Q: What does r²SCAN give for TbCuO2 (R-3m)?
A: The density is 6.79 g cm⁻³ and the E_hull (compound itself excluded from the hull) is 25 meV/atom.

Task: estimate the r²SCAN result for intermetallic TbNb2Al4 (I4/mmm).
Answer: density 5.79 g cm⁻³, E_hull (compound itself excluded from the hull) 6 meV/atom and electronic DOS g(E_F) 0.48 per eV per atom